We ran r2SCAN meta-GGA on Co1 Ga1 Hf4 (P4/nbm, no. 125) and found that its energy of formation is -0.27 eV/atom.
When Mg1 Se3 Zn2 (Cc, no. 9) is calculated with HSEsol, the energy of formation is -1.03 eV/atom.
We ran r2SCAN+rVV10 on Fe2TiSi (Fm-3m) and found that its energy of formation is -0.55 eV/atom.
When Cu2 Rh1 Zr1 (I4/mmm, no. 139) is calculated with r2SCAN+rVV10, the energy of formation is -0.44 eV/atom.
When Ag2 Mg1 Mn1 O4 (P2/c, no. 13) is calculated with r2SCAN meta-GGA, the energy of formation is -1.65 eV/atom.
When Ge4Te3Se (P2/c) is calculated with r2SCAN+rVV10, the energy of formation is -0.05 eV/atom.
When Al1 Cd1 Gd3 S7 (P6<sub>3</sub>, no. 173) is calculated with r2SCAN meta-GGA, the energy of formation is -1.84 eV/atom.
When SrCa3Ni (Pnma) is calculated with r2SCAN meta-GGA, the energy of formation is 0.01 eV/atom.
When Ga4SnO8 (C2/m) is calculated with HSE06 hybrid DFT, the energy of formation is -1.89 eV/atom.
When strontium zirconium trioxide (Cmcm, no. 63) is calculated with r2SCAN+rVV10, the energy of formation is -3.65 eV/atom. Experimentally, SrZrO3 (Pnma) has a formation enthalpy of -422.6 kcal/mol (298 K).
We ran r2SCAN meta-GGA on Cs1 Ir1 P1 (P4/nmm, no. 129) and found that its energy of formation is -0.64 eV/atom.
We ran r2SCAN meta-GGA on B1 Dy1 Ru2 (P6<sub>2</sub>22, no. 180) and found that its energy of formation is -0.32 eV/atom.
When Co2 Dy1 Ge2 (I4/mmm, no. 139) is calculated with r2SCAN meta-GGA, the energy of formation is -0.56 eV/atom.
When calcium hexafluoroplumbate(IV) (Fm-3m, no. 225) is calculated with r2SCAN meta-GGA, the energy of formation is -2.90 eV/atom.
We ran r2SCAN+rVV10 on LaAu3Ga4 (P4/mmm) and found that its energy of formation is -0.53 eV/atom.
When MgHg3S4 (P-43m) is calculated with r2SCAN+rVV10, the energy of formation is -0.55 eV/atom.
When CaSmAl4 (F-43m) is calculated with r2SCAN meta-GGA, the energy of formation is -0.46 eV/atom.
When BeCdSn2P4 (I-4) is calculated with r2SCAN+rVV10, the energy of formation is -0.21 eV/atom.
When Ag5 S6 Sc1 Sr2 (C2/m, no. 12) is calculated with r2SCAN meta-GGA, the energy of formation is -1.15 eV/atom.
When Hf1 N2 Nb1 (P4/mmm, no. 123) is calculated with r2SCAN meta-GGA, the energy of formation is -1.52 eV/atom.
When Sc11Rh4In9 (Cmmm) is calculated with r2SCAN+rVV10, the energy of formation is -0.76 eV/atom.
We ran r2SCAN meta-GGA on Nb4GaC3 (P63/mmc) and found that its energy of formation is -0.66 eV/atom.
We ran r2SCAN meta-GGA on Ge7 Ni16 Sc6 (Fm-3m, no. 225) and found that its energy of formation is -0.60 eV/atom.
When rhombohedral barium cerium oxide is calculated with r2SCAN+rVV10, the energy of formation is -3.48 eV/atom. In experiments on BaCeO3 (perovskite, Pnma), the formation enthalpy is -1688.6 kJ/mol (powder, 298 K, solution calorimetry).
When Ag1 In1 Mg1 Se3 (C222<sub>1</sub>, no. 20) is calculated with r2SCAN meta-GGA, the energy of formation is -0.84 eV/atom.
When Ba2 O13 Y2 Zn8 (P1, no. 1) is calculated with r2SCAN meta-GGA, the energy of formation is -2.24 eV/atom.
We ran HSE06 hybrid DFT on F1 Lu1 S1 (R-3m, no. 166) and found that its energy of formation is -3.11 eV/atom.
We ran HSE06 hybrid DFT on strontium dialuminate (C2/c, no. 15) and found that its energy of formation is -3.17 eV/atom.
We ran r2SCAN meta-GGA on Ge2 Pd8 Si1 (C2/m, no. 12) and found that its energy of formation is -0.50 eV/atom.
When Al2 Ga1 In1 O6 (C2/c, no. 15) is calculated with HSE06 hybrid DFT, the energy of formation is -2.38 eV/atom.
When Al2 Se2 Te1 (Cc, no. 9) is calculated with rev-vdW-DF2, the energy of formation is -0.69 eV/atom.
We ran r2SCAN meta-GGA on P3 S1 Sc4 (Cmmm, no. 65) and found that its energy of formation is -1.85 eV/atom.